Calculated properties

polar orthorhombic (Pca21) Hf0.5Zr0.5O2 with Ga on 6.25% of the cation sites and compensating vacancies on 1.56% of the O sites, clamped to the polar phase's (001) plane at -1% biaxial strain, in its own lowest orientation, one quasi-random Hf15Zr15Ga2O63 cell | DFT (PBEsol) (remark: not checked against measurements) | minimum pseudocubic lattice parameter 4.973 Å | intermediate edge length of the pseudocubic cell 5.086 Å | longest edge of the pseudocubic cell 5.183 Å
centrosymmetric orthorhombic (Pbcn) HfO2 with Si dopants on 6.25% of the metal sites, coherent with the (001) plane of the polar phase at -1% biaxial strain, in its own most stable orientation, one SQS supercell (Hf30Si2O64) | r2SCAN+rVV10 (remark: not checked against measurements) | minimum pseudocubic lattice parameter 4.938 Å | intermediate edge length of the pseudocubic cell 5.217 Å | longest edge of the pseudocubic cell 5.555 Å
tetragonal (P42/nmc) Hf0.5Zr0.5O2 co-doped with 3.12 at.% Ga and 3.12 at.% Ta (cation basis), fully relaxed Hf15Zr15GaTaO64 supercell, one special quasi-random structure | HSE06 hybrid DFT (remark: not checked against measurements) | minimum pseudocubic lattice parameter 5.061 Å | intermediate edge length of the pseudocubic cell 5.063 Å | longest edge of the pseudocubic cell 5.204 Å
vacancy-compensated Ni-doped HfO2 (monoclinic, P21/c) with 9.38% Ni on cation sites and 4.69% vacancies on O sites, fully relaxed Hf29Ni3O61 supercell, one special quasi-random structure | r2SCAN meta-GGA (remark: not checked against measurements) | minimum pseudocubic lattice parameter 5.124 Å | intermediate edge length of the pseudocubic cell 5.142 Å | longest edge of the pseudocubic cell 5.295 Å
Ca-Nb co-doped m-ZrO2 (P21/c), 3.12 cat% Ca and 6.25 cat% Nb, fully relaxed Zr29Nb2CaO64 supercell, one special quasi-random structure | DFT (PBEsol) (remark: not checked against measurements) | minimum pseudocubic lattice parameter 5.124 Å | intermediate edge length of the pseudocubic cell 5.208 Å | longest edge of the pseudocubic cell 5.292 Å
vacancy-compensated Y-doped HfO2 (monoclinic, P21/c) with 18.8% Y on cation sites and 4.69% vacancies on O sites, fully relaxed Hf26Y6O61 supercell, one special quasi-random structure | r2SCAN meta-GGA | minimum pseudocubic lattice parameter 5.189 Å | intermediate edge length of the pseudocubic cell 5.208 Å | longest edge of the pseudocubic cell 5.334 Å
ZrO2 in the monoclinic P21/c phase with cation-site fractions of 12.5% Gd and 6.25% Si and a compensating O-site vacancy fraction of 3.12%, fully relaxed Zr26Gd4Si2O62 supercell, one special quasi-random structure | r2SCAN+rVV10 (remark: not checked against measurements) | minimum pseudocubic lattice parameter 5.195 Å | intermediate edge length of the pseudocubic cell 5.216 Å | longest edge of the pseudocubic cell 5.340 Å
Hf0.5Zr0.5O2 in the monoclinic P21/c phase with cation-site fractions of 6.25% Al and 6.25% Sc and a compensating O-site vacancy fraction of 3.12%, fully relaxed Hf14Zr14Al2Sc2O62 supercell, one special quasi-random structure | DFT-LDA (remark: not checked against measurements) | minimum pseudocubic lattice parameter 5.039 Å | intermediate edge length of the pseudocubic cell 5.125 Å | longest edge of the pseudocubic cell 5.204 Å
vacancy-compensated Sc-doped HfO2 (monoclinic, P21/c) with 6.25% Sc on cation sites and 1.56% vacancies on O sites, coherent with the (001) plane of the polar phase at +3% biaxial strain, in its own most stable orientation, one SQS supercell (Hf30Sc2O63) | DFT (PBEsol) (remark: not checked against measurements) | minimum pseudocubic lattice parameter 5.078 Å | intermediate edge length of the pseudocubic cell 5.168 Å | longest edge of the pseudocubic cell 5.378 Å
tetragonal (P42/nmc) phase of HfO2 with cation-site Nb on 3.12% of cation sites and anion-site N on 1.56% of anion sites, fully relaxed Hf31NbO63N supercell, one special quasi-random structure | r2SCAN+rVV10 (remark: not checked against measurements) | minimum pseudocubic lattice parameter 5.046 Å | intermediate edge length of the pseudocubic cell 5.046 Å | longest edge of the pseudocubic cell 5.179 Å
tetragonal (P42/nmc) ZrO2:Al with Al at a cation-site fraction of 12.5% and compensating V_O at an O-site fraction of 3.12%, fully relaxed Zr28Al4O62 supercell, one special quasi-random structure | r2SCAN meta-GGA (remark: not checked against measurements; the tetragonal cell is distorted, and is tetragonal only on average) | minimum pseudocubic lattice parameter 5.059 Å | intermediate edge length of the pseudocubic cell 5.089 Å | longest edge of the pseudocubic cell 5.174 Å
lanthanum-doped tetragonal Hf0.5Zr0.5O2 (P42/nmc), 6.25% of cation sites, with O vacancies on 1.56% (compensating) plus 3.12% (uncompensated) of O sites, fully relaxed Hf15Zr15La2O61 supercell, one special quasi-random structure | DFT-LDA (remark: not checked against measurements; the tetragonal cell is distorted, and is tetragonal only on average) | minimum pseudocubic lattice parameter 5.062 Å | intermediate edge length of the pseudocubic cell 5.064 Å | longest edge of the pseudocubic cell 5.121 Å